DFT results

Q: What does PBEsol give for BaSrSc2S6 in Cm?
A: The isotropic aggregate V_S is 2.346 km/s and the θ_D^el is 267.8 K.

Task: estimate the PBEsol result for CsZnCuSe2 in Cmme.
Answer: isotropic aggregate V_S 1.462 km/s and θ_D^el 163.1 K

Task: estimate the PET-MAD-S 1.6 (machine-learned potential) result for TaNb3As4P4 in P1.
Answer: isotropic aggregate V_S 3.324 km/s and θ_D^el 425.1 K

Task: estimate the PET-OMat-S (machine-learned potential) result for BeCuAgGeSe4 in #82.
Answer: isotropic aggregate V_S 2.129 km/s and θ_D^el 252.1 K